Simulation summary

Sr4Mg20Ge15 [P4/m, #83]; DFT-r2SCAN; net magnetic moment μ 0.00 Bohr magnetons per atom
YHfSn [P4/nmm, #129]; DFT-r2SCAN (remark: the magnetic order is undecided); maximum local moment m_max 0.07 Bohr magnetons; magnetization 0.01 T; Fermi-level spin polarization magnitude 14 %; energy change from FM to the most stable non-FM ordering 0.0 meV per magnetic atom